{"formula": "a-In–Ga–Zn–O with cation ratio In:Ga:Zn = 1:1:4", "case": "Zn atom (bonded to 4 O; 3.74 Å from the defect) at an O vacancy with one H 4.2 Å away (charge -1; as H on metal; the missing O was bonded to 4 Zn; the metals nearest to the vacant site are Zn at 1.5 Å, Zn at 1.7 Å, In at 2.1 Å, Zn at 2.7 Å and Zn at 3.3 Å)", "xc": "HSE06 on r²SCAN geometries", "remark": "such values missed their lab check; a learned potential made the glass; it may ionize in a larger cell; metals trap two of the electrons, and in HSE06 such forms are almost never as stable as charge +1", "quadrupole coupling C_Q of ⁶⁷Zn [MHz]": -15.2}
{"formula": "a-In–Ga–Zn–O with cation ratio In:Ga:Zn = 2:3:1", "case": "O atom (bonded to 2 In and 1 Zn; 2.99 Å from the defect) at interstitial H (charge +1; as a hydroxyl; nearest metals Ga at 2.3 Å, Zn at 2.5 Å, In at 2.6 Å, Ga at 3.0 Å and In at 3.2 Å)", "xc": "r2SCAN", "remark": "not checked against measurements; a learned potential made the glass; without the cell's charged background, about 0.2 eV higher per unit of positive charge; with the core hole its sign may differ", "initial-state O 1s binding-energy shift (relative to its element's mean in the defect-free film) [eV]": -0.28, "initial-state O 1s binding-energy shift (relative to the same atom without the defect) [eV]": -0.15}
{"formula": "chd* → cyclo[CH2CHCHCHCHCH]* + H* on Mo(110) with 10.7 F nm⁻² preadsorbed", "case": "1.12 nm² cell, chd: 1,3-cyclohexadiene", "xc": "rev-vdW-DF2", "remark": "this method missed its lab check on clean surfaces' barriers; the layer has a lower arrangement that the search missed; the layer rearranges into a higher form than its reference, and a lower one may exist; any barrier to entering the layer is left out", "energy of the transition state relative to the gas-phase reactant [eV]": -1.98}
{"formula": "thermal ALD recipe for Ir on Ir(111) (Ir(Me-amd)(CO)2 pulse, purge, B2H6 pulse, purge)", "case": "doses: 10 Pa for 2 s then 100 Pa for 10 s, with 5 s purges, Me-amd: N,N'-dimethylacetamidinate", "xc": "a mean-field microkinetic model on RPBE//rev-vdW-DF2 (worse than guessing on published processes)", "remark": "this model missed its lab check; the model has no sink for the precursor's carbon, so any that stays limits growth; saturation is unsure, as dense layers rebuild the surface; no growth of Ir, with solid B favoured; that may be false, as this functional puts deposition too far uphill; not yet steady", "net Ir growth per cycle (300 °C) [atoms/nm²]": 0.14, "net Ir growth per cycle (400 °C) [atoms/nm²]": 0.15}
{"formula": "bare Si0.5Ge0.5(100), with buckled dimers (p(2×2))", "case": "reacted BF3 (split into BF2 (on Ge) and F (on Si)), coverage 0.82 per nm²", "xc": "r²SCAN on r²SCAN+rVV10 geometries", "remark": "one random arrangement of the alloy; other products may be lower", "shift of the vacuum level by the adsorbate (relative to the adsorbate-free surface) [eV]": 0.27}
{"formula": "the gas-phase dissociation Co(CO)2(NO)(SMe2) → Co(CO)2(SMe2) + NO", "xc": "r²SCAN-D4//ωB97X-D3(BJ)", "remark": "not checked against measurements", "bond dissociation energy at 0 K [eV]": 2.52}
{"formula": "4H-SiC", "sg": "P63mc, No. 186", "case": "V_C–P_Si pair, on the quasi-cubic site of C and the quasi-cubic site of Si, net spin 1 μB at charge +2 and 0 μB at charge +1, in a metastable form at charge +1", "xc": "DD-r²SCAN", "remark": "such values missed their lab check", "emission width at 0 K (electron capture at charge +2) [eV]": 0.38, "emission width at 0 K (hole capture at charge +1) [eV]": 0.40}
{"formula": "an extra In atom in amorphous Ga2O3", "case": "charge +1, Fermi level at mid-gap, mean over cells' lowest sites", "xc": "HSE06 on r²SCAN geometries", "remark": "not checked against measurements; a learned potential made the glass; charge or spin leaves the guest in some cells; an electronic state is unsure", "solution energy (against a free In atom) [eV]": -2.90}